Simulation summary

The (110) surface of SnGeSe2 (Cmc21) (4.2 Å film) was studied in GGA-PBE, where its E_vac − E_VBM equals 5.40 eV.

Within r²SCAN, a (001) slab of yttrium niobate (P2/c) (thickness t = 10.5 Å) is found to have an E_vac − E_VBM of 7.49 eV.

A (010) slab of β-platinum(II) iodide (thickness t = 12.8 Å) was studied in GGA-PBEsol, where its E_vac − E_VBM equals 5.53 eV.

A sheet of 1T-tin diselenide (P-3m1) (layer count 1) was studied in HSE06@PBE, where its E_vac − E_VBM equals 6.46 eV.